Simulation summary

optB86b-vdW gives rock-salt VN a bulk modulus B0 of 331 GPa. As measured, VN (B1, Fm-3m) has a bulk modulus of 268 GPa (film on MgO substrate, may not reflect bulk value).